Calculated properties

Q: What does hybrid DFT (HSE06) give for Ga at the vanadium position (Ga(V)) in A15 PdV3 (Pm-3n) (on 1 of 24 sublattice sites)?
A: The mean density of states in a window of roughly ±0.4 eV centred on EF is 0.767 states/eV per atom.

Task: estimate the HSE06+D3(BJ) result for S8Ta2VW (P3m1) (remark: doubtful: the cells may be in different spin or electronic states, so their differences needn't come from the stated change).
Answer: mean density of states in a window of roughly ±0.4 eV centred on EF 0.290 states/eV per atom and near-EF spin polarization 6.07 %

Q: What does PET-OMat-S (machine-learned potential) give for BaN3V (Cmcm) (remark: without LO-TO splitting)?
A: The ω_max(Γ) is 1211 1/cm.

Task: estimate the DFT (r2SCAN) result for the (11-20) surface of CuGdO2 (R-3m) (5.4 Å slab).
Answer: maximum local spin moment 6.914 μ_B

Q: What does r²SCAN+SOC give for P substituting for C (next to 1 Al) in Y5Al3C4 (P4/mbm) (1 in 16) (remark: doubtful: it includes the strain energy of another functional's geometry)?
A: The energy of substitution is -0.76 eV.

Q: What does r²SCAN+SOC give for Mo at the W position (Mo(W)) (next to 8 V) in V5W4 (P-3m1) (on 1 of 16 sublattice sites)?
A: The mean density of states in a window of roughly ±0.4 eV centred on EF is 0.967 states/eV per atom.

Task: estimate the r²SCAN+D3(BJ) result for Hf4Se8Te2Zr (P3m1).
Answer: unit-cell edge length a 3.796 Å and unit cell dimension c 31.65 Å

Q: What does DFT (r2SCAN) give for the (100) surface of C4TaZr4 (I4/m) (3.6 Å slab)?
A: The mean density of states in a window of roughly ±0.2 eV centred on EF is 0.808 states/eV per atom.

Task: estimate the HSE12 result for the (010) surface of Sr2Bi2O2Se3 (C2/m) (8.1 Å film).
Answer: ionization energy 5.08 eV

Task: estimate the WC result for a neutral Al-on-P antisite in Ga2Al3PAs4 (R3m) (70-atom cell, from the pure elements) (remark: doubtful: it includes the strain energy of another functional's geometry).
Answer: defect formation energy 2.97 eV

Task: estimate the r²SCAN+rVV10 result for Bi at the Sb position (BiSb) (next to 6 Te) in GeSSb4Te6 (P-3m1) (on 1 of 12 sublattice sites).
Answer: unit-cell edge length a 4.228 Å, unit cell dimension c 23.55 Å, mean dopant-site bond length (CN = 6) 3.133 Å and ΔV/V (per-atom volumes) 0.533 %

Q: What does r²SCAN+D3(BJ)-ATM give for Te substituting for As in K3BAs2 (C2/c) (1 in 8) (remark: doubtful)?
A: The calculated maximum gap around the Fermi energy is 0.777 eV.

Q: What does optB88-vdW give for the (100) surface of IrPtSi2Zr2 (Pmn21) (3.9 Å slab) (remark: doubtful: the average over energy may be far from the value at the Fermi level itself, and can even change the other way)?
A: The mean density of states in a window of roughly ±0.2 eV centred on EF is 0.834 states/eV per atom.

Task: estimate the r²SCAN+D3(BJ) result for PtSbSe (Pmn21).
Answer: V/N 22.3 Å3/atom

Task: estimate the r²SCAN+rVV10 result for the (010) surface of FeAsSe (P21/c) (8.7 Å film).
Answer: surface energy per unit area 1.39 J/m^2

Q: What does DFT (r2SCAN) give for the (100) surface of GaTaO4 (gallium tantalate) (C2/m) (12.0 Å slab)?
A: The ionization energy is 4.83 eV.